First-principles data

ordered GaP₀.₅As₀.₅ (Cm), v_{As} (q = 0) (site 1 of 2), 32-atom cell, chemical potentials of the pure elements by SevenNet-l3i5 (machine-learned potential) → formation energy 2.62 eV
In2Ga3As3Sb2 (Cm), neutral Ga-on-Sb antisite (next to 3 Ga and 1 In), 30-atom cell, from the pure elements by MACE-MPA-0 (machine-learned potential) → formation energy 0.78 eV